First-principles data

| Crystal | Symmetry | Functional | Result |
|---|---|---|---|
| bismuth indium sulfide BiInS | #12 | r²SCAN+rVV10 | modulus of elasticity in shear 9.8 GPa; Young modulus 25.3 GPa; Poisson's coefficient ν 0.28; ρ_calc 6.59 g/cm3; incompressibility K 17.1 GPa; universal elastic anisotropy index 5.2 |
| C9H13NO10 | #2 | HSE06 hybrid DFT | calculated band gap 4.87 eV |
| Tl2Ca4O6(CO3) | #44 | r2SCAN meta-GGA | r2SCAN-calculated gap in the absence of spin-orbit effects 1.76 eV |
| intermetallic La2InAl | #44 | r2SCAN meta-GGA | average Bader volume per La atom 26.6 Å3; average Bader volume per In atom 33.5 Å3; average Bader volume per Al atom 28.0 Å3 |
| PdSb3Se6 | #11 | r²SCAN+rVV10 | palladium 4d density of states at the Fermi energy per eV per palladium atom 0.56; antimony 5s density of states at the Fermi energy per eV per antimony atom 0.015; antimony 5p density of states at the Fermi energy per eV per antimony atom 0.11; selenium 4p density of states at the Fermi energy per eV per selenium atom 0.20 |
| HfZr5Rh6 | C2/m | r2SCAN meta-GGA | average interband ε₂ between 800 and 2500 nm 34 |
| intermetallic La12Ni6Au | #204 | r2SCAN meta-GGA | average Bader volume per La atom 27.9 Å3; average Bader volume per Ni atom 22.3 Å3; average Bader volume per Au atom 41.5 Å3 |
| Sc3CSe2 | #71 | r2SCAN meta-GGA | optical reflectivity R at 450 nm 35 %; optical reflectivity R at 550 nm 34 %; optical reflectivity R at 633 nm 31 %; optical reflectivity R at 650 nm 30 % |